Relaxed structures from a DFT study of interstitial H in amorphous Al-Sn-Zn oxide (Al:Sn:Zn = 1:2:4)

They can include metastable forms and reference structures, such as a clean host or a free molecule. Learned potentials proposed many of the starting structures, and made any amorphous part.

A periodic cell (Al10HO95Sn20Zn40, charge +1), relaxed in r2SCAN:
166
Lattice="12.7325 0 0 0 12.7325 0 0 0 12.7325" pbc="T T T"
Zn 10.72 5.565 0.012
Sn 5.935 8.39 0.023
O 9.116 6.929 0.07
Sn 9.155 8.918 0.145
O 7.955 4.285 0.238
O 11.624 11.517 0.277
O 7.908 1.268 0.54
Zn 0.657 10.909 0.748
Zn 1.605 5.468 0.842
O 12.111 6.8 0.764
O 4.452 9.514 0.767
Zn 4.91 11.403 0.801
O 5.172 2.649 0.862
O 10.451 1.819 1.034
Zn 2.406 1.543 1.079
O 0.434 1.533 1.206
O 6.155 6.843 1.19
O 7.434 9.342 1.185
Zn 7.879 5.944 1.279
Zn 2.745 8.752 1.334
O 0.534 8.997 1.387
Zn 6.97 3.253 1.509
Sn 11.969 3.231 1.617
Zn 4.781 5.617 1.647
O 8.761 11.668 1.578
O 10.428 4.553 1.713
O 3.598 12.684 1.653
O 10.25 9.127 1.867
Zn 10.654 11.007 1.956
H 2.797 12.162 1.953
Sn 9.12 0.863 2.256
O 0.623 4.571 2.253
O 1.318 11.688 2.309
O 2.909 2.917 2.368
O 3.072 5.918 2.444
Al 7.514 10.649 2.378
O 6.073 11.56 2.386
Sn 11.896 8.057 2.495
O 5.949 4.453 2.781
O 8.203 2.592 2.921
Zn 0.064 0.501 2.97
Zn 4.705 2.83 2.963
O 10.865 12.583 2.979
O 2.492 8.991 3.242
O 8.196 6.161 3.315
O 11.791 2.317 3.379
Zn 10.029 5.228 3.42
Zn 4.761 12.501 3.409
Sn 2.199 4.362 3.555
O 10.774 7.043 3.7
Zn 9.008 7.964 3.843
O 8.184 9.863 3.819
O 5.517 1.441 4.043
O 12.342 9.471 3.966
Sn 1.438 10.603 4.03
Al 6.862 5.257 4.071
Zn 2.855 7.304 4.085
O 8.519 0.305 4.164
O 3.532 11.368 4.349
Sn 7.344 1.918 4.617
O 1.629 5.943 4.675
O 0.364 12.213 4.702
O 3.854 3.812 4.844
Zn 10.465 0.058 4.878
O 1.33 2.977 4.912
O 5.756 6.195 5.006
Sn 12.027 3.185 5.101
O 10.352 4.311 5.066
O 7.149 3.912 5.287
Zn 11.258 9.651 5.55
O 3.841 8.032 5.689
O 9.453 8.615 5.747
Sn 3.971 10.02 5.712
Sn 8.182 10.345 5.756
O 11.458 1.455 5.929
O 6.132 9.467 5.889
O 1.935 10.057 5.955
O 10.009 11.303 6.091
Zn 5.304 4.399 6.157
Sn 2.933 2.718 6.258
Zn 0.481 0.252 6.416
O 7.944 1.694 6.486
Zn 1.213 5.771 6.481
Sn 5.589 7.437 6.549
O 2.318 0.913 6.746
O 12.467 4.37 6.68
Zn 10.647 5.099 6.827
O 7.096 11.728 6.779
Zn 8.135 3.54 7.133
O 4.773 2.608 7.163
O 7.458 6.689 7.222
Zn 0.874 9.143 7.253
O 11.985 10.143 7.26
O 2.3 4.27 7.413
O 4.482 11.007 7.37
Al 7.874 0.337 7.588
Zn 10.592 1.742 7.619
O 4.941 5.755 7.624
O 1.009 7.234 7.647
Sn 9.011 7.843 7.626
O 8.007 9.585 7.715
O 10.633 6.717 7.763
Al 6.177 10.269 7.753
Zn 3.464 12.536 7.822
O 9.934 3.541 7.919
Al 10.841 11.461 7.861
O 12.112 0.131 8.103
O 9.549 0.202 8.162
Zn 0.604 3.642 8.228
O 5.423 8.621 8.207
O 6.901 3.804 8.568
Zn 3.536 4.975 8.748
Zn 6.562 5.726 8.759
Sn 5.64 2.331 9.047
O 7.197 0.982 9.075
O 2.161 9.09 9.164
O 1.22 2.14 9.31
Al 1.526 7.413 9.282
O 10.164 10.625 9.279
O 2.021 12.42 9.298
O 4.609 0.534 9.399
O 6.49 10.844 9.45
Al 0.346 0.421 9.583
O 9.172 7.972 9.646
O 12.304 4.295 9.704
Zn 11.124 6.982 9.664
Zn 4.379 8.949 9.731
O 3.914 3.369 9.812
Zn 10.331 4.11 9.806
Zn 8.254 9.893 9.849
O 2.761 6.345 9.927
Zn 8.985 1.11 10.007
Zn 2.917 1.438 10.039
Sn 1.944 10.699 10.31
O 0.003 11.458 10.349
Al 5.343 11.848 10.319
O 0.135 7.456 10.367
O 7.221 5.81 10.495
O 3.951 10.744 10.522
O 9.117 2.904 10.722
O 10.07 5.78 10.802
Zn 7.441 3.997 11.027
Al 8.53 6.847 10.956
O 12.515 1.292 11.067
O 5.977 2.66 11.089
Sn 0.474 3.188 11.103
Sn 10.884 11.001 11.097
O 9.941 0.108 11.329
O 4.63 7.835 11.287
Al 3.437 6.583 11.549
O 7.5 8.367 11.48
O 8.928 10.521 11.709
O 11.108 9.044 11.842
Sn 4.079 3.371 11.931
O 3.123 1.599 11.952
O 1.494 9.847 12.033
O 5.987 12.174 11.96
O 1.984 4.101 12.053
Sn 0.228 8.155 12.247
O 11.854 3.831 12.415
O 4.309 5.289 12.384
Zn 8.252 12.242 12.382
Zn 6.059 1.276 12.547
Zn 11.644 0.717 12.661
Zn 9.284 2.858 12.651
O 2.13 7.18 12.652

A periodic cell (Al10HO95Sn20Zn40, charge +1), relaxed in HSE06:
166
Lattice="12.7325 0 0 0 12.7325 0 0 0 12.7325" pbc="T T T"
Zn 10.733 5.571 0.021
Sn 5.946 8.379 0.031
O 9.116 6.942 0.068
Sn 9.157 8.921 0.135
O 7.964 4.284 0.252
O 11.625 11.529 0.263
O 7.899 1.267 0.547
Zn 0.653 10.912 0.741
O 5.168 2.673 0.846
Zn 1.654 5.441 0.837
O 12.088 6.841 0.765
O 4.466 9.499 0.754
Zn 4.913 11.392 0.804
O 10.447 1.819 1.05
Zn 2.416 1.548 1.084
O 0.436 1.537 1.203
O 6.155 6.837 1.186
O 7.447 9.336 1.185
Zn 7.886 5.95 1.284
Zn 2.752 8.747 1.327
O 0.525 9.005 1.373
Zn 6.968 3.25 1.51
Sn 11.98 3.229 1.622
Zn 4.789 5.602 1.645
O 8.747 11.678 1.587
O 10.455 4.553 1.72
O 3.596 12.67 1.656
O 10.249 9.159 1.839
Zn 10.645 11.038 1.932
H 2.796 12.157 1.954
O 0.643 4.559 2.239
Sn 9.111 0.868 2.254
O 1.323 11.674 2.309
O 2.91 2.907 2.394
O 3.079 5.893 2.445
Al 7.519 10.637 2.385
O 6.073 11.532 2.389
Sn 11.874 8.095 2.472
O 5.953 4.448 2.79
O 8.195 2.58 2.921
Zn 0.065 0.493 2.976
Zn 4.705 2.834 2.981
O 10.853 12.598 2.981
O 2.474 8.978 3.228
O 8.198 6.148 3.324
O 11.832 2.328 3.382
Zn 10.054 5.248 3.419
Zn 4.766 12.48 3.411
Sn 2.197 4.356 3.558
O 10.768 7.079 3.673
O 8.178 9.862 3.836
Zn 8.99 7.953 3.868
O 5.526 1.43 4.035
O 12.343 9.474 3.954
Sn 1.444 10.589 4.02
O 8.511 0.316 4.149
Al 6.87 5.242 4.077
Zn 2.849 7.302 4.084
O 3.542 11.332 4.344
Sn 7.338 1.913 4.609
O 1.643 5.928 4.678
O 0.392 12.196 4.7
Zn 10.435 0.063 4.877
O 1.334 2.995 4.926
O 3.849 3.808 4.856
O 5.789 6.187 5.028
Sn 12.039 3.181 5.106
O 10.402 4.33 5.057
O 7.15 3.892 5.282
Zn 11.257 9.662 5.544
O 3.875 8.035 5.664
Sn 3.971 10.009 5.715
O 9.442 8.616 5.766
Sn 8.179 10.331 5.77
O 11.46 1.455 5.916
O 6.142 9.461 5.896
O 1.943 10.022 5.931
O 9.993 11.302 6.092
Zn 5.306 4.403 6.163
Sn 2.931 2.732 6.266
Zn 0.489 0.251 6.407
O 7.94 1.673 6.467
Zn 1.207 5.765 6.482
Sn 5.596 7.439 6.553
O 2.32 0.934 6.747
O 12.476 4.345 6.692
Zn 10.666 5.088 6.84
O 7.102 11.716 6.778
Zn 8.13 3.502 7.143
O 4.758 2.608 7.176
O 7.454 6.712 7.236
Zn 0.879 9.156 7.266
O 11.984 10.155 7.25
O 4.482 11.016 7.346
O 2.304 4.268 7.423
Al 7.871 0.331 7.582
Zn 10.597 1.734 7.606
O 4.944 5.769 7.626
Sn 9.005 7.846 7.637
O 1.002 7.229 7.652
O 8.004 9.582 7.725
Al 6.169 10.269 7.744
O 10.609 6.715 7.77
Zn 3.466 12.546 7.82
O 9.931 3.532 7.917
Al 10.844 11.463 7.86
O 12.111 0.138 8.101
O 9.543 0.209 8.161
Zn 0.619 3.645 8.25
O 5.399 8.631 8.19
O 6.88 3.799 8.549
Zn 3.538 4.99 8.751
Zn 6.575 5.72 8.754
Sn 5.632 2.334 9.045
O 7.186 0.991 9.055
O 2.111 9.108 9.146
O 1.223 2.136 9.332
Al 1.514 7.423 9.283
O 10.17 10.637 9.281
O 2.015 12.415 9.303
O 4.604 0.54 9.397
O 6.47 10.841 9.445
Al 0.344 0.422 9.585
O 9.167 7.975 9.649
O 12.301 4.271 9.718
Zn 11.115 6.997 9.668
O 3.923 3.378 9.815
Zn 10.326 4.11 9.813
Zn 4.413 8.958 9.751
Zn 8.255 9.902 9.843
O 2.761 6.37 9.926
Zn 8.976 1.113 10.001
Zn 2.915 1.43 10.057
Sn 1.928 10.698 10.301
Al 5.327 11.849 10.314
O 0.133 7.457 10.378
O 12.73 11.466 10.35
O 7.237 5.807 10.49
O 3.932 10.745 10.506
O 9.113 2.902 10.726
O 10.073 5.787 10.807
Zn 7.443 4.001 11.047
Al 8.534 6.849 10.96
O 12.505 1.294 11.064
O 5.973 2.669 11.077
Sn 0.464 3.177 11.111
Sn 10.881 11.011 11.095
O 9.921 0.098 11.326
O 4.639 7.832 11.298
Al 3.431 6.597 11.548
O 7.497 8.363 11.489
O 8.932 10.514 11.707
O 11.113 9.063 11.835
Sn 4.081 3.375 11.917
O 3.144 1.607 11.96
O 1.98 4.075 12.04
O 1.483 9.849 12.015
O 5.967 12.18 11.95
Sn 0.223 8.164 12.246
O 11.858 3.816 12.425
O 4.28 5.288 12.379
Zn 8.251 12.237 12.391
Zn 6.053 1.286 12.534
Zn 11.646 0.729 12.668
Zn 9.285 2.85 12.655
O 2.122 7.183 12.65

A periodic cell (Al10HO95Sn20Zn40, charge -1), relaxed in r2SCAN:
166
Lattice="12.7325 0 0 0 12.7325 0 0 0 12.7325" pbc="T T T"
O 9.134 6.933 0.041
O 8.01 4.288 0.239
Sn 9.225 8.922 0.16
O 11.614 11.539 0.244
Zn 5.609 1.014 0.324
O 12.287 6.707 0.566
O 4.448 9.392 0.727
Zn 0.68 10.975 0.723
O 7.616 1.183 0.762
O 5.132 2.847 0.827
Zn 1.424 5.589 0.789
Zn 4.813 11.228 0.896
O 10.379 1.821 1.006
Zn 2.444 1.333 1.14
O 0.422 1.548 1.127
O 6.158 6.77 1.115
O 7.475 9.247 1.191
Zn 7.903 5.936 1.281
Zn 2.684 8.721 1.282
O 0.498 9.081 1.293
O 4.07 0.197 1.404
Zn 7.046 3.142 1.437
Zn 4.793 5.512 1.548
O 8.763 11.611 1.54
Sn 11.979 3.216 1.601
O 10.476 4.593 1.677
O 10.367 9.07 1.844
Zn 10.693 10.958 1.97
Sn 9.064 0.829 2.212
O 0.638 4.524 2.242
O 1.344 11.819 2.248
O 2.887 2.752 2.449
O 3.09 5.865 2.362
Al 7.539 10.588 2.353
O 6.034 11.351 2.463
Sn 12.123 7.995 2.636
O 6.003 4.425 2.745
Zn 0.05 0.519 2.922
O 8.31 2.629 2.949
Zn 4.73 2.844 2.924
O 10.847 12.583 2.937
H 0.698 6.995 3.095
O 2.529 9.066 3.188
O 8.191 6.172 3.283
Zn 4.756 12.554 3.269
O 11.804 2.308 3.359
Zn 10.044 5.292 3.382
Sn 2.249 4.326 3.494
O 10.714 7.102 3.7
Zn 9.052 8.034 3.768
O 8.253 9.871 3.804
O 12.35 9.628 3.936
O 5.579 1.447 3.979
Al 6.872 5.256 4.035
Zn 2.825 7.342 3.998
Sn 1.481 10.716 3.954
O 8.497 0.273 4.137
O 3.541 11.461 4.297
Sn 7.383 1.938 4.585
O 1.837 5.874 4.714
O 0.386 12.289 4.675
Zn 10.459 0.101 4.831
O 3.904 3.783 4.823
O 1.339 2.997 4.908
O 10.39 4.345 5.017
O 5.774 6.196 4.986
Sn 12.048 3.207 5.07
O 7.164 3.928 5.273
Zn 11.282 9.737 5.52
O 3.876 8.089 5.597
Sn 4.002 10.076 5.621
Sn 8.202 10.383 5.736
O 9.488 8.684 5.76
O 6.163 9.508 5.843
O 11.438 1.495 5.904
O 1.966 10.117 5.883
O 10.016 11.367 6.087
Sn 2.946 2.732 6.234
Zn 5.323 4.403 6.151
Zn 0.484 0.288 6.396
O 8.021 1.713 6.447
Zn 1.246 5.774 6.463
Sn 5.589 7.464 6.504
O 2.321 0.937 6.739
O 12.479 4.4 6.658
Zn 10.661 5.143 6.77
O 7.115 11.766 6.763
Zn 8.136 3.573 7.093
O 4.775 2.598 7.151
O 7.457 6.731 7.204
Zn 0.908 9.213 7.183
O 11.999 10.186 7.25
O 4.5 11.047 7.299
O 2.303 4.269 7.406
Al 7.894 0.375 7.57
Zn 10.558 1.783 7.581
O 4.94 5.791 7.598
O 1.026 7.283 7.565
Sn 9.017 7.884 7.596
O 10.632 6.74 7.734
O 7.997 9.618 7.703
Al 6.183 10.303 7.714
Zn 3.486 12.563 7.795
O 9.931 3.594 7.873
Al 10.843 11.5 7.852
O 12.108 0.162 8.06
O 5.41 8.659 8.149
O 9.556 0.247 8.179
Zn 0.6 3.667 8.219
O 6.863 3.833 8.478
Zn 3.534 5.012 8.722
Zn 6.574 5.745 8.74
O 7.191 1.025 9.036
Sn 5.629 2.364 9.051
O 2.158 9.153 9.07
Al 1.529 7.478 9.204
O 1.998 12.45 9.249
O 1.187 2.149 9.296
O 10.143 10.665 9.262
O 4.602 0.548 9.384
O 6.468 10.857 9.424
Al 0.316 0.444 9.553
Zn 11.132 7.045 9.63
O 9.181 7.991 9.612
O 12.295 4.302 9.693
Zn 4.414 9.007 9.703
O 3.854 3.385 9.759
Zn 10.316 4.154 9.752
O 2.748 6.405 9.864
Zn 8.229 9.894 9.86
Zn 8.929 1.161 10.036
Zn 2.903 1.456 10.001
Sn 1.926 10.736 10.248
O 0.143 7.556 10.281
O 12.696 11.487 10.305
Al 5.349 11.877 10.323
O 7.267 5.786 10.466
O 3.938 10.78 10.477
O 9.113 2.96 10.707
O 10.1 5.818 10.761
Al 8.549 6.858 10.929
O 12.42 1.305 11.013
O 5.923 2.693 11.057
Sn 0.45 3.179 11.098
Zn 7.385 3.976 11.093
Sn 10.832 11.052 11.092
O 4.668 7.836 11.205
O 9.814 0.126 11.369
O 7.512 8.36 11.43
Al 3.431 6.625 11.491
O 8.905 10.512 11.713
O 11.096 9.065 11.774
O 3.014 1.662 11.915
Sn 4.058 3.385 11.876
O 6.026 12.149 11.941
O 1.899 4.183 12.025
O 1.5 9.913 11.97
Sn 0.225 8.229 12.187
O 4.297 5.311 12.271
O 11.727 3.747 12.368
Zn 8.075 12.261 12.366
Zn 11.596 0.735 12.645
Zn 9.537 3.123 12.604
O 2.167 7.266 12.596
Zn 10.779 5.643 12.7
Sn 5.968 8.332 12.708

A periodic cell (Al10HO95Sn20Zn40, charge -1), relaxed in HSE06:
166
Lattice="12.7325 0 0 0 12.7325 0 0 0 12.7325" pbc="T T T"
O 9.135 6.946 0.026
O 8.07 4.266 0.238
Sn 9.235 8.923 0.164
O 11.617 11.54 0.236
Zn 5.595 0.995 0.363
O 12.306 6.628 0.374
Zn 1.27 5.536 0.592
O 4.463 9.362 0.745
Zn 0.674 10.938 0.732
O 7.62 1.17 0.78
O 5.16 2.85 0.815
Zn 4.807 11.207 0.911
O 10.387 1.805 1.029
Zn 2.472 1.386 1.147
O 0.436 1.554 1.137
O 6.185 6.747 1.081
O 7.492 9.236 1.202
Zn 7.926 5.92 1.275
Zn 2.692 8.646 1.302
O 0.438 9.046 1.27
O 4.064 0.183 1.43
Zn 7.07 3.136 1.427
Sn 11.991 3.219 1.607
Zn 4.813 5.517 1.56
O 8.761 11.611 1.557
O 10.534 4.619 1.697
O 10.37 9.084 1.84
Zn 10.681 10.98 1.945
Sn 9.065 0.826 2.219
O 0.697 4.515 2.159
O 1.322 11.779 2.262
Al 7.545 10.578 2.363
O 2.917 2.805 2.454
O 3.215 5.921 2.508
O 6.044 11.342 2.457
O 6.037 4.419 2.746
Sn 12.111 8.061 2.701
Zn 0.059 0.507 2.937
O 10.845 12.589 2.95
O 8.319 2.615 2.953
Zn 4.746 2.873 2.953
H 0.588 6.906 2.972
O 2.458 9.031 3.184
O 8.201 6.167 3.284
Zn 4.774 12.541 3.284
O 11.852 2.325 3.36
Zn 10.087 5.338 3.388
Sn 2.255 4.378 3.473
O 10.695 7.164 3.736
Zn 9.001 8.027 3.794
O 8.23 9.874 3.832
O 5.587 1.45 3.985
Al 6.888 5.251 4.04
Zn 2.89 7.315 4.013
O 12.364 9.631 3.985
Sn 1.505 10.706 3.965
O 8.492 0.28 4.13
O 3.568 11.403 4.287
Sn 7.386 1.939 4.573
O 1.745 5.898 4.68
O 0.434 12.282 4.683
Zn 10.436 0.102 4.838
O 3.899 3.817 4.838
O 1.354 3.034 4.896
O 10.452 4.369 5
O 5.825 6.205 5.012
Sn 12.073 3.21 5.072
O 7.168 3.916 5.266
O 3.909 8.094 5.591
Zn 11.255 9.729 5.55
Sn 4.009 10.07 5.652
O 9.459 8.692 5.79
Sn 8.191 10.377 5.76
O 11.451 1.5 5.89
O 6.164 9.509 5.862
O 1.985 10.107 5.888
O 10.001 11.366 6.098
Sn 2.945 2.76 6.225
Zn 5.329 4.417 6.158
Zn 0.495 0.294 6.398
O 8.022 1.703 6.425
Zn 1.238 5.774 6.452
Sn 5.599 7.471 6.519
O 2.326 0.973 6.741
O 12.487 4.375 6.67
Zn 10.685 5.147 6.77
O 7.116 11.764 6.764
Zn 8.12 3.556 7.086
O 4.758 2.603 7.155
O 7.448 6.758 7.233
Zn 0.911 9.223 7.194
O 11.991 10.186 7.263
O 4.504 11.072 7.294
O 2.305 4.277 7.407
Zn 10.543 1.789 7.547
Al 7.889 0.378 7.557
O 4.936 5.811 7.602
O 1.046 7.286 7.563
Sn 9.004 7.895 7.617
O 10.605 6.749 7.733
O 7.985 9.624 7.723
Al 6.174 10.311 7.724
O 9.915 3.6 7.842
Zn 3.488 12.591 7.803
Al 10.845 11.502 7.859
O 12.107 0.159 8.058
O 5.382 8.677 8.143
O 9.548 0.263 8.173
Zn 0.619 3.666 8.232
O 6.839 3.839 8.452
Zn 3.528 5.025 8.728
Zn 6.573 5.744 8.745
O 7.174 1.036 9.007
Sn 5.621 2.372 9.04
O 2.146 9.171 9.067
Al 1.534 7.493 9.2
O 1.176 2.137 9.312
O 10.135 10.692 9.274
O 1.995 12.446 9.267
O 4.595 0.563 9.396
O 6.448 10.863 9.434
Al 0.312 0.427 9.554
Zn 11.123 7.049 9.63
O 9.172 8.006 9.618
Zn 10.283 4.158 9.722
O 12.261 4.27 9.681
Zn 4.43 9.014 9.729
O 3.862 3.391 9.76
O 2.75 6.426 9.874
Zn 8.22 9.905 9.875
Zn 8.922 1.139 10.015
Zn 2.893 1.465 10.028
O 0.138 7.591 10.251
Sn 1.915 10.732 10.252
O 12.688 11.477 10.303
Al 5.33 11.885 10.331
O 7.259 5.796 10.474
O 3.921 10.785 10.489
O 9.108 2.94 10.677
O 10.071 5.817 10.733
Al 8.539 6.872 10.927
O 12.415 1.28 11.015
O 5.938 2.728 11.028
Sn 0.4 3.155 11.074
Zn 7.414 3.988 11.098
Sn 10.823 11.063 11.098
O 4.678 7.829 11.223
O 9.79 0.116 11.37
O 7.504 8.37 11.438
Al 3.43 6.631 11.502
O 8.909 10.505 11.729
O 11.088 9.08 11.771
O 3.079 1.671 11.934
Sn 4.106 3.382 11.86
O 6.012 12.151 11.944
O 1.856 4.145 11.952
O 1.483 9.9 11.96
Sn 0.207 8.232 12.161
O 4.25 5.295 12.292
O 11.695 3.692 12.367
Zn 8.065 12.254 12.379
Zn 9.557 3.049 12.562
O 2.169 7.257 12.604
Zn 11.636 0.733 12.679
Zn 10.742 5.614 12.673
Sn 5.98 8.323 12.72

A periodic cell (Al10O95Sn20Zn40), relaxed in r2SCAN:
165
Lattice="12.7325 0 0 0 12.7325 0 0 0 12.7325" pbc="T T T"
Zn 10.743 5.624 0.006
O 9.105 6.925 0.065
Sn 9.144 8.917 0.123
O 11.618 11.527 0.246
Zn 5.575 0.997 0.338
O 7.982 4.29 0.255
O 12.111 6.833 0.743
O 4.411 9.38 0.749
Zn 0.68 10.954 0.724
O 7.6 1.198 0.764
O 5.115 2.84 0.845
Zn 1.658 5.443 0.805
Zn 4.788 11.215 0.943
O 10.375 1.813 1.012
Zn 2.441 1.336 1.141
O 0.419 1.525 1.13
O 6.137 6.773 1.152
O 7.424 9.266 1.181
Zn 7.874 5.931 1.297
Zn 2.696 8.666 1.325
O 4.049 0.189 1.444
O 0.535 9.025 1.358
Zn 7.023 3.132 1.45
O 8.713 11.624 1.544
Sn 11.994 3.205 1.594
Zn 4.803 5.482 1.574
O 10.45 4.544 1.676
O 10.256 9.14 1.831
Zn 10.622 11.031 1.908
Sn 9.034 0.844 2.223
O 0.631 4.562 2.205
O 1.312 11.765 2.269
O 2.853 2.78 2.445
O 3.09 5.844 2.384
Al 7.515 10.575 2.378
Sn 11.895 8.09 2.476
O 6.008 11.333 2.507
O 6.001 4.412 2.769
Zn 0.033 0.488 2.933
Zn 4.695 2.842 2.933
O 10.817 12.599 2.946
O 8.287 2.631 2.975
O 2.484 8.981 3.221
O 8.205 6.151 3.323
Zn 4.732 12.541 3.31
O 11.829 2.311 3.357
Zn 10.026 5.211 3.385
Sn 2.196 4.323 3.527
O 10.786 7.032 3.658
O 8.24 9.822 3.811
Zn 9.026 7.939 3.862
O 12.348 9.49 3.939
O 5.532 1.452 4.006
Sn 1.461 10.653 3.965
O 8.458 0.257 4.137
Al 6.864 5.238 4.065
Zn 2.855 7.296 4.068
O 3.515 11.399 4.292
Sn 7.348 1.92 4.602
O 1.638 5.928 4.632
O 0.334 12.209 4.68
Zn 10.413 0.069 4.842
O 3.85 3.822 4.843
O 1.314 2.986 4.923
O 10.358 4.32 5.04
O 5.762 6.195 4.989
Sn 12.017 3.178 5.09
O 7.141 3.911 5.299
Zn 11.271 9.686 5.524
O 3.851 8.051 5.644
Sn 3.979 10.044 5.646
Sn 8.178 10.348 5.736
O 9.471 8.617 5.754
O 11.415 1.456 5.901
O 6.139 9.478 5.857
O 1.942 10.075 5.897
O 9.998 11.314 6.077
Sn 2.926 2.717 6.245
Zn 5.31 4.381 6.172
Zn 0.469 0.244 6.388
Zn 1.204 5.767 6.44
O 7.995 1.683 6.457
Sn 5.583 7.44 6.527
O 2.301 0.913 6.73
O 12.454 4.374 6.667
Zn 10.638 5.102 6.805
O 7.098 11.733 6.772
Zn 8.131 3.533 7.113
O 4.755 2.583 7.151
O 7.447 6.699 7.218
Zn 0.887 9.175 7.205
O 11.979 10.152 7.246
O 4.478 11.022 7.315
O 2.282 4.276 7.391
Al 7.879 0.343 7.579
Zn 10.563 1.738 7.601
O 4.93 5.768 7.61
O 0.996 7.247 7.59
Sn 9.004 7.849 7.617
O 7.994 9.589 7.702
Al 6.164 10.284 7.725
O 10.617 6.708 7.756
Al 10.827 11.467 7.849
Zn 3.465 12.545 7.801
O 9.925 3.547 7.899
O 12.097 0.133 8.063
O 9.543 0.203 8.174
Zn 0.595 3.654 8.221
O 5.403 8.637 8.17
O 6.852 3.805 8.489
Zn 3.516 4.988 8.722
Zn 6.56 5.713 8.752
O 7.187 1.002 9.048
Sn 5.619 2.336 9.056
O 2.116 9.118 9.104
Al 1.498 7.437 9.229
O 1.186 2.133 9.3
O 10.143 10.63 9.267
O 1.987 12.425 9.262
O 4.593 0.524 9.385
O 6.455 10.838 9.433
Al 0.308 0.423 9.554
Zn 11.111 6.999 9.648
O 9.164 7.965 9.635
O 12.286 4.295 9.693
Zn 4.399 8.986 9.714
O 3.851 3.365 9.76
Zn 10.308 4.123 9.779
Zn 8.225 9.895 9.841
O 2.731 6.373 9.877
Zn 8.917 1.144 10.048
Zn 2.894 1.426 10.018
O 0.122 7.479 10.334
Sn 1.909 10.71 10.271
O 12.69 11.47 10.323
Al 5.332 11.856 10.337
O 7.242 5.762 10.481
O 3.919 10.754 10.495
O 9.106 2.939 10.737
O 10.083 5.79 10.8
Al 8.526 6.828 10.945
O 12.403 1.295 11.007
O 5.92 2.671 11.065
Sn 0.438 3.163 11.087
Zn 7.379 3.953 11.1
Sn 10.823 11.033 11.095
O 4.631 7.824 11.232
O 9.813 0.11 11.378
O 7.484 8.336 11.448
Al 3.409 6.601 11.495
O 8.882 10.514 11.696
O 11.086 9.058 11.812
O 3.063 1.611 11.927
Sn 4.069 3.358 11.871
O 1.928 4.113 12.011
O 1.467 9.866 11.994
O 6.006 12.135 11.957
Sn 0.209 8.187 12.215
O 4.252 5.294 12.313
O 11.758 3.776 12.377
Zn 8.046 12.264 12.368
Zn 11.573 0.729 12.636
Zn 9.498 3.11 12.641
O 2.109 7.192 12.614
Sn 5.933 8.322 12.729
